formula; system; functional; remark; electric quadrupole coupling constant C_Q of the O-17 nucleus [MHz]; EFG asymmetry parameter η
amorphous InGaZnO4 of low density (5.53 g/cm³); "O atom (of a hydroxyl; neighbours Zn at 1.96 Å (which has 4 O), Zn at 2.10 Å (4 O), Zn at 2.20 Å (5 O); H at 0.966 Å; 0.97 Å from the defect) at interstitial H (charge -1; as a hydroxyl; nearest metals Zn at 2.5 Å, Zn at 2.5 Å, Zn at 2.7 Å, Zn at 3.2 Å and Zn at 3.6 Å)"; LAK on r2SCAN geometries; "such values missed their lab check; a learned potential made the glass; it may ionize in a larger cell; metals trap two of the electrons, and in HSE06 such forms are almost never as stable as charge +1; includes a lasting rearrangement of the glass"; -6.99; 0.09